Simulation summary

clean TiN(100) surface, W atom (in Cl4W; bonded to 4 Cl, and to N of the surface) of the adsorbed product of the step WCl5 → WCl4* + Cl*, areal coverage of 0.86 per square nanometer by RPBE ΔSCF on r2SCAN+rVV10 geometries (remark: not checked against measurements; may be in another magnetic state; the product may have lower forms; less sure for a transition metal in a compound) => W 4f7/2 BE shift from W with 6 bonded F neighbors in WF$_{6}$ vapor (WF of the adsorbate-free surface added) -10.66 eV
hydroxylated rutile SnO$_{2}$(110) with 4.7 terminal and 4.7 bridging OH per nm², W atom (in F5W; bonded to 5 F, and to O of the surface) of the adsorbed product of the step O-H* + WF6 → O-WF5* + HF, areal coverage of 0.78 per square nanometer by PBEsol ΔSCF on r2SCAN+rVV10 geometries (remark: not checked against measurements; the product may have lower forms; less sure, as electrons probably drifted into a level that the hole pulls down; less sure for a transition metal in a compound) => XPS chemical shift of W 4f7/2 vs. W bonded to 6 F in WF$_{6}$(g) -3.30 eV
clean Ir(111), W atom (bonded to 5 Cl, and to 3 Ir of the surface) of intact adsorbed WCl5, areal coverage of 0.98 per square nanometer by PBEsol ΔSCF on r2SCAN+rVV10 geometries (remark: not checked against measurements; about the mean of a spin-split line; less sure for a transition metal in a compound) => W 4f7/2 BE shift from W with 6 bonded F neighbors in WF$_{6}$ vapor (WF of the adsorbate-free surface added) -7.16 eV